First-principles data

With r2SCAN+rVV10, we obtain for TiAl₃ (001) on SrPd₅ (0001) a work of separation (WoS) of 5.00 J/m^2, a shortest nearest-neighbor distance across the interface of 2.46 Å and a contact potential of -0.78 eV. With r2SCAN+rVV10, we obtain for SrMg (110) on ThCl₄ (101) (remark: this method failed a lab check: work of separation) a work of separation (WoS) of 0.69 J/m^2. With r2SCAN+rVV10, we obtain for LaPd₃ (100) on YF₃ (010) (remark: this method failed a lab check: work of separation) a work of separation (WoS) of 0.61 J/m^2. With r2SCAN+rVV10, we obtain for YF₃ (010) on K₂Se (110) a work of separation (WoS) of 0.36 J/m^2, a shortest nearest-neighbor distance across the interface of 2.56 Å and an interface dipole of 0.88 eV.